Simulation summary

Formula; Space group; System; Method; Result
Ge4Se3S; Pm; interstitial H; r²SCAN+rVV10, against HSE06's band edges; "depth of the donor charge transition level from the CBM 0.52 eV; acceptor transition level relative to the valence band maximum 0.96 eV; deepest defect level measured from the nearest band edge 0.52 eV; formation energy of H_i⁺ at the VBM 0.60 eV"
lithium niobite (LiNbO2); -; H_{i} center; r²SCAN, against HSE06's band edges; "depth of the donor charge transition level from the CBM 0.86 eV; acceptor transition level relative to the valence band maximum 1.94 eV; deepest defect level measured from the nearest band edge 0.86 eV"
Ba3Si2Te6; R-3c, No. 167; H_{i} center; r²SCAN, against HSE06's band edges; "depth of the donor charge transition level from the CBM 1.18 eV; acceptor transition level relative to the valence band maximum 1.20 eV; deepest defect level measured from the nearest band edge 1.18 eV; formation energy of H_i⁺ at the VBM 0.52 eV"
stishovite (O2Si); P42/mnm, No. 136; Cu_{i} center; r²SCAN, against HSE06's band edges; "depth of the donor charge transition level from the CBM 1.67 eV; acceptor transition level relative to the valence band maximum 6.75 eV; deepest defect level measured from the nearest band edge 2.41 eV"
Rb2S4SeThZn2; Cmcm, No. 63; V_{Se} center; r²SCAN, against HSE06's band edges; "depth of the donor charge transition level from the CBM 1.62 eV; deepest defect level measured from the nearest band edge 0.44 eV"
ordered BSe0.5S0.5; R3m, No. 160; H_{i} center; r²SCAN+rVV10, against HSE06's band edges; "depth of the donor charge transition level from the CBM 1.56 eV; acceptor transition level relative to the valence band maximum 1.23 eV; deepest defect level measured from the nearest band edge 1.23 eV; formation energy of H_i⁺ at the VBM 1.39 eV"
YScS3; R3c; Mg on Sc's site; r²SCAN, against HSE06's band edges; "depth of the donor charge transition level from the CBM 2.46 eV; dopant acceptor ionization energy EA − EV 0.55 eV"
Ba8La6H32Se; R-3; K on Ba's site; r²SCAN+rVV10, against HSE06's band edges; "depth of the donor charge transition level from the CBM 1.50 eV; acceptor transition level relative to the valence band maximum 1.90 eV; deepest defect level measured from the nearest band edge 1.50 eV"
Al2PI2Br; I-42d; Te on I's site; r²SCAN, against HSE06's band edges; "depth of the donor charge transition level from the CBM 2.90 eV; acceptor transition level relative to the valence band maximum 1.26 eV; deepest defect level measured from the nearest band edge 1.26 eV; photon energy at the acceptor emission maximum 1.49 eV; classical carrier capture barrier ΔEb 1.22 eV"
Ge2O6Ti; P42/mnm, No. 136; F_{i} center; r²SCAN, against HSE06's band edges; "depth of the donor charge transition level from the CBM 1.42 eV; acceptor transition level relative to the valence band maximum 1.86 eV; deepest defect level measured from the nearest band edge 1.42 eV"
O4TiZn2; Pnma, No. 62; H_{i} center; r²SCAN, against HSE06's band edges; "depth of the donor charge transition level from the CBM 1.09 eV; deepest defect level measured from the nearest band edge 1.09 eV; H⁺ interstitial formation energy at the top of the valence band (chemical potential from H2 gas) -2.20 eV"
SnTe; P213, No. 198; H_{i} center; r²SCAN+rVV10, against HSE06's band edges; "depth of the donor charge transition level from the CBM 0.53 eV; acceptor transition level relative to the valence band maximum 0.70 eV; deepest defect level measured from the nearest band edge 0.53 eV; formation energy of H_i⁺ at the VBM 0.87 eV"